DFT (r2SCAN) run on Pt2Ga3 on ZnO(10-10) finished: areal energy density of the interface = 0.87 J m-2
DFT (r2SCAN) run on HfH2/β-Ga2O3(001) metal-semiconductor junction finished: areal energy density of the interface = -1.99 J m-2
DFT (r2SCAN) run on PtSi on Si(111), with segregated Er finished: areal energy density of the interface = 0.20 J m-2
DFT (r2SCAN) run on Sr5Ge3 on SiGe(110) finished: areal energy density of the interface = 0.46 J m-2
DFT (r2SCAN) run on PdSi on Si(001), with segregated La finished: areal energy density of the interface = 0.58 J m-2
DFT (r2SCAN) run on TaPd2 on SiGe(001) finished: areal energy density of the interface = 0.12 J m-2
DFT (r2SCAN) run on Ni3Ge on c-BN(001) finished: areal energy density of the interface = 4.08 J m-2
DFT (r2SCAN) run on ErSi on Si(111), with segregated Ga finished: areal energy density of the interface = 0.83 J m-2
DFT (r2SCAN) run on MgPd/AlN(000-1) metal-semiconductor junction finished: areal energy density of the interface = 1.93 J m-2
DFT (r2SCAN) run on Er3Si5 on Si(111), with segregated Y finished: areal energy density of the interface = -0.46 J m-2
DFT (r2SCAN) run on PtSi/Si(100) metal-semiconductor junction, with segregated As finished: areal energy density of the interface = 0.68 J m-2
DFT (r2SCAN) run on MgB2/InGaAs2(110) metal-semiconductor junction finished: areal energy density of the interface = 0.95 J m-2
DFT (r2SCAN) run on TiIr/α-Ga2O3(11-20) metal-semiconductor junction finished: areal energy density of the interface = -3.30 J m-2
DFT (r2SCAN) run on ScPd2Ga/ZnO(0001) metal-semiconductor junction finished: areal energy density of the interface = -2.69 J m-2
DFT (r2SCAN) run on BePd/3C-SiC(100) metal-semiconductor junction finished: areal energy density of the interface = 1.47 J m-2
DFT (r2SCAN) run on LaS on 4H-SiC(000-1) finished: areal energy density of the interface = 2.08 J m-2
DFT (r2SCAN) run on TaB2/CdSe(0001) metal-semiconductor junction finished: areal energy density of the interface = 0.97 J m-2
DFT (r2SCAN) run on CaAl2 on Si(001) finished: areal energy density of the interface = 0.68 J m-2
DFT (r2SCAN) run on Mo3Si/Si(110) metal-semiconductor junction, with segregated Ag finished: areal energy density of the interface = 1.36 J m-2
DFT (r2SCAN) run on ScCu2Ga on diamond(001) finished: areal energy density of the interface = 3.65 J m-2
DFT (r2SCAN) run on La5Si3/Si(111) metal-semiconductor junction, with segregated As finished: areal energy density of the interface = -0.54 J m-2
DFT (r2SCAN) run on Au2Bi/GaN(000-1) metal-semiconductor junction finished: areal energy density of the interface = 1.07 J m-2
DFT (r2SCAN) run on HfRh3/AlGaAs2(110) metal-semiconductor junction finished: areal energy density of the interface = 0.32 J m-2
DFT (r2SCAN) run on CaSi/InAlAs2(001) metal-semiconductor junction finished: areal energy density of the interface = -0.37 J m-2